With PBEsol, we obtain for the (10$\bar{1}$0) surface plane of TaRuCo intermetallic (space group P6$_3$/mmc, hexagonal) (7.3 Å film) a surface energy per unit area of 2.88 J m⁻².